DFT results

Formula	Symmetry	Theory	Result
Ca3YAu4	Im-3m, cubic	r²SCAN	Fermi-level density of states 0.64 per eV per atom
iridium monoboride	P-6m2, hexagonal	r²SCAN	formation enthalpy -0.21 eV atom⁻¹
knebelite (MnFeSiO4)	-	r²SCAN+U	average net Bader charge per Mn atom 1.54 e; average net Bader charge per Fe atom 1.51 e; average net Bader charge per Si atom 3.29 e; average net Bader charge per O atom -1.59 e
TiGeTe6	C2/m	r²SCAN+rVV10	VB1–VB2 splitting 0.16 eV
KEuVSe4	P21/m, monoclinic	r²SCAN+rVV10	atomic volume 28.2 Å3/atom
Fe2Pd2Pt5	C2/m, monoclinic	r²SCAN	magnetization M 1.01 μ_B/atom
SCGO (SrGa3Cr9O19)	-	r²SCAN+U	average electron effective mass 2.40 m₀
Cr2Pd9Sb	P4/mmm, tetragonal	r²SCAN	formation enthalpy -0.23 eV atom⁻¹